Simulation summary

Crystal; System; Theory; Remark; E_vac(modified) − E_vac(unmodified), each relative to the potential deep in the slab [eV]
HBr-treated amorphous InGaZnO4 (bare before treatment, 7.7 HBr/nm² adsorbed); cell area 1.16 nm²; r2SCAN+rVV10; "a rebuilt layer, which a real surface needn't reach; one patch of a glass that a learned potential made"; 0.90
hydroxylated α-Al2O3(0001) (15.3 nm⁻² bridging OH) with 5.1 nm⁻² of the OH exchanged for Br; cell area 1.37 nm²; rev-vdW-DF2//r2SCAN+rVV10; a rebuilt layer, which a real surface needn't reach; 3.60
initially bare (110)-oriented rutile TiO2 after a surface uptake of 5.2 × 10¹⁴ HBr/cm²; cell area 1.15 nm²; HSE06//r2SCAN+rVV10; "its electronic state is in doubt; sensitive to the slab's thickness"; -0.11
Si(100)-(2×1), with one Cl on each dimer atom, after replacing 3.4 Cl per nm² by F; 1.18 nm² cell; RPBE//r2SCAN+rVV10; r2SCAN+rVV10 missed its lab check on level shifts; 0.22